Within DFT-HSE06, Sn at the Ti position (Sn_Ti) (7-fold site) in tetragonal Ti₅Se₄ (No. 87) (1-in-15 replacement) is found to have a substitution energy of 3.13 eV.